Calculated properties

formula & symmetry & system & theory & remark & calculated E$_{g}$ [eV] \\
\hline
Ga1 Ge1 Zr6 & No. 187 & - & HSE & - & 0.0 \\
Cd3 In1 & No. 221 & - & GGA-PBEsol & - & 0.0 \\
Ce1 Mg1 Sn1 & No. 139 & - & GGA-PBEsol & - & 0.0 \\
ordered Sc$_{0.25}$Ga$_{0.25}$Al$_{0.5}$N & No. 8 & -2% uniaxial strain along [001] & HSE & - & 4.4 \\
Al1 Ga1 Mg3 Se6 & No. 160 & -1.5% uniaxial strain along [1-100] & HSE06+D3(BJ) & - & 0.5 \\
Cd1 In1 Rh2 & No. 166 & on the lattice of MnRh2In & GGA-PBEsol & - & 0.0 \\
Rb2NaZrOF5 & I4mm & - & r²SCAN & - & 5.7 \\
B2 Nb4 S1 Sn1 & No. 187 & - & HSE12+SOC & - & 0.0 \\
N1 Ti1 W1 & No. 10 & on the lattice of WMoN & rVV10 & - & 0.0 \\
Ge2TeSe4S2 & C2 & - & HSE & doubtful & 0.6 \\
In1 K1 O2 & No. 194 & +1% biaxial strain in the (11-20) plane & AM05 & - & 2.2 \\
L12 PtNi$_{3}$ & No. 221 & -2% biaxial strain in the (110) plane & PBEsol+DMFT & - & 0.0 \\
Pt1 Sc1 Y1 & No. 129 & - & HSE & - & 0.0 \\
F6 Sc1 Tl1 & No. 148 & - & HSE & - & 6.1 \\
ordered YTe$_{0.75}$Se$_{1.25}$ & No. 42 & - & r²SCAN+SOC & - & 0.0 \\
ordered Mg$_{0.2}$Cd$_{0.4}$Hg$_{0.4}$Se & No. 119 & - & HISS & - & 1.3 \\